crystal; case; method; remark; result
hydroxylated α-Al2O3(0001), with 15.3 bridging OH per nm²; Si atom (bonded to 4 F, and to O of the surface) of intact adsorbed SiF4, coverage 0.73 per nm²; r²SCAN+rVV10; a bond of the surface opens; "shortest bond length Si-F 1.62 Å; longest bond length Si-F 1.68 Å; bond length Si-O (to the surface) 1.72 Å; height above the adsorbate-free surface's top heavy atom 2.0 Å"
clean Si-Co-Si trilayer-terminated CoSi2(111); "Si atom (in F3Si; bonded to 3 F, and to Co of the surface) of reacted SiF4 (split into F3Si (on Co) and F (on Si)), coverage = 0.91/nm2"; r²SCAN+rVV10; other products may be lower; "shortest bond length Si-F 1.59 Å; longest bond length Si-F 1.60 Å; bond length Si-Co (to the surface) 2.29 Å; height above the adsorbate-free surface's top heavy atom 1.9 Å"